Calculations on a C atom (in C6H15O6Si; bonded to H, 2 O and C) of the adsorbed product of the step O-Si(OEt)3* + O3 → O-Si(OEt)2(OCHMe-OOOH)* (earlier: Si(OEt)4 binds at O-H and loses OEt as EtOH) on α-cristobalite SiO2(101) surface with 4.9 single silanol groups per nm² (coverage 0.61 per nm²) with r²SCAN ΔSCF on r²SCAN+rVV10 geometries (remark: its lab check passed, but had no case like this; the product may have lower forms) yield a C 1s core ionization energy (relative to the vacuum level of the surface with no adsorbate, calibrated using one experimental peak) of 294.13 eV. Calculations on a C atom (bonded to 3 H and N; one of 6 alike) of intact adsorbed SiH(NMe2)3 on pristine (0001) facet of β-phase Si3N4 (coverage 0.67 per nm²) with HSE06 ΔSCF on r²SCAN+rVV10 geometries (remark: its lab check passed, but had no case like this; the surface is metastable, as it has a lower form; at best metastable, as a reacted form is lower) yield a C 1s core ionization energy (relative to the vacuum level of the surface with no adsorbate, calibrated using one experimental peak) of 291.65 eV. With r²SCAN ΔSCF on r²SCAN+rVV10 geometries, we obtain for a C atom (in C16H41HfN4; bonded to 2 H, N and C; C-N 1.47 Å, C-C 1.53 Å) of reacted Hf(NEt2)4 (turned into C16H41HfN4 (with H from the slab, on O)) on amorphous Al2O3 with 7.2 OH groups/nm² (coverage 0.45 per nm²) (remark: its lab check passed, but had no case like this; one small patch, and a learned potential made the glass; the surface is metastable, as it has a lower form; other products may be lower) a C 1s core ionization energy (relative to the vacuum level of the surface with no adsorbate, calibrated using one experimental peak) of 290.08 eV. With HSE06 ΔSCF on r²SCAN+rVV10 geometries, we obtain for a C atom (bonded to 3 H and O; C-O 1.43 Å; one of 3 alike) of intact adsorbed Ti(OMe)4 on hydroxylated (-111) surface of monoclinic HfO2 with 2.3 terminal and 2.3 bridging OH groups per nm² (coverage 0.76 per nm²) (remark: its lab check passed, but had no case like this; a bond of the surface opens) a C 1s core ionization energy (relative to the vacuum level of the surface with no adsorbate, calibrated using one experimental peak) of 291.89 eV.